{"compound": "orthorhombic antimony sulfoiodide", "space_group": "Pnma", "system": "+4.5% [010]/[100] shear strain", "method": "r2SCAN+rVV10", "harmonic average of the effective mass of holes over crystal directions [m_e]": 0.488}
{"compound": "PbCd5S2Se4", "space_group": "Cm", "system": "+1.5% uniaxial strain along [010]", "method": "GLLB-SC", "remark": "doubtful", "harmonic average of the effective mass of holes over crystal directions [m_e]": 1.043}
{"compound": "tetragonal zinc sulfate", "space_group": "I-4", "method": "TPSS", "remark": "doubtful", "harmonic average of the effective mass of holes over crystal directions [m_e]": 4.143}
{"compound": "rhombohedral Ti2Pt2GeSi", "space_group": "R3m", "system": "(0001) plane strained biaxially by +1.6%, remaining dimensions unchanged", "method": "DFT-PBE", "harmonic average of the effective mass of holes over crystal directions [m_e]": 0.691, "ΔE vs. the undeformed cell [meV/atom]": 9.065, "average in-plane normal stress (+ tensile, − compressive) [GPa]": 5.500}
{"compound": "Li2H6SeSO10", "space_group": "P1", "system": "+1.6% biaxial strain in the (010) plane", "method": "DFT-PBEsol", "remark": "doubtful", "harmonic average of the effective mass of holes over crystal directions [m_e]": 4.638}
{"compound": "24R-silicon carbide", "system": "(0001) plane strained biaxially by -3%", "method": "DFT-PBEsol", "harmonic average of the effective mass of holes over crystal directions [m_e]": 0.741, "ΔE vs. the undeformed cell [meV/atom]": 37.14, "average in-plane normal stress (+ tensile, − compressive) [GPa]": -20.17, "experiment": "unstrained SiC (4H, P63mc): hole mass = 1 m_e (300 K)"}
{"compound": "ZrTi3O8", "space_group": "P1", "method": "LDA+U", "remark": "doubtful", "harmonic average of the effective mass of holes over crystal directions [m_e]": 1.643}
{"compound": "rhombohedral Au3AsSe3", "space_group": "R3c", "method": "DFT-r2SCAN", "harmonic average of the effective mass of holes over crystal directions [m_e]": 1.086}
{"compound": "LiScAs2O7", "space_group": "C2", "method": "DFT-PBEsol", "harmonic average of the effective mass of holes over crystal directions [m_e]": 3.711}
{"compound": "GaAlN2", "space_group": "P3m1", "system": "+1.6% biaxial strain in the (0001) plane", "method": "DFT-r2SCAN", "remark": "doubtful: two programs disagree under PBEsol", "harmonic average of the effective mass of holes over crystal directions [m_e]": 0.746}
{"compound": "rhombohedral AlGaO3", "space_group": "R3c", "method": "WC", "harmonic average of the effective mass of holes over crystal directions [m_e]": 1.484}
{"compound": "trigonal SnPb2SeTe2", "space_group": "P3m1", "method": "rev-vdW-DF2", "remark": "doubtful", "harmonic average of the effective mass of holes over crystal directions [m_e]": 0.091}